With DD-RSH-CAM, we obtain for the Mo interstitial in Al3As4In (space group P-43m, #215) (an ordered alloy) (remark: a lower state may be missing; a further charge may be stable; a charge may not be stable; this method missed its lab check) a most positive stable charge state of 3 e.

Calculations on Ag at the Ga position in AlGa3P4 (space group P-43m, #215) (an ordered alloy) with DD-RSH-CAM yield a most positive stable charge state of 1 e and a lowest thermodynamically stable charge state of -2 e.

With HSE, we obtain for Ce at the Mg position in MgO2Zn (space group Pmc21, #26) (an ordered alloy) (remark: a further charge may be stable; not checked against measurements) a most positive stable charge state of 2 e and a lowest thermodynamically stable charge state of 0.00 e.

Calculations on interstitial Ti in Al2SbAs (space group P-4m2) (an ordered alloy) with DD-RSH-CAM (remark: a lower state may be missing; a further charge may be stable; this method missed its lab check) yield a most positive stable charge state of 2 e and a lowest thermodynamically stable charge state of 0.00 e.